Simulation summary

## a-SiO$_2$ (4.1 OH/nm²), reaction [C2H3O2]* + Mo(CO)6 → [C2H3O2]Mo(CO)5* + CO at a full inhibitor layer of acetic acid (bound by AcOH + OH* → C2H3O2* + H2O; 3.4 per nm²), 1.45 nm² surface unit cell
HSE06-D3(BJ)//r2SCAN+rVV10 results
remark: not checked against measurements; from a constrained structure, not a true saddle; one patch of a glass that a learned potential made; the slab has a lower form
transition-state energy referenced to the reactants at infinite separation: 0.77 eV
reaction barrier from the adsorbed state: 1.50 eV

## bare Mo(110) surface, reaction [C6H5N]H* + MoO2Cl2 → [C6H5N]MoO2Cl* + HCl at a full inhibitor layer of aniline (bound by aniline → C6H6N* + ½ H2; 2.6 per nm²), 1.54 nm² surface unit cell
optB88-vdW//r2SCAN+rVV10 results
remark: not checked against measurements
transition-state energy referenced to the reactants at infinite separation: 0.48 eV
ΔE$_r$ for forming the adsorbed products from the non-interacting reactants: -0.44 eV
ΔE$_{rxn}$ (separated reactants → separated products): 0.11 eV